crystal  case  method  remark  lowest-energy charge state with the Fermi level at the valence-band maximum of orthorhombic HfO2 [e]  stable charge q for E_F at the CBM of orthorhombic HfO2 [e]
an O vacancy with 2 N in place of 2 O beside it near the interface of orthorhombic HfO2(100) on amorphous SiO2  0.3 Å into the orthorhombic HfO2 from interface 1  DFT (r2SCAN)  one site in one model; shallow levels aren't counted; the defect moves or rebonds away from this site; includes a wider rearrangement of the stack  3  -2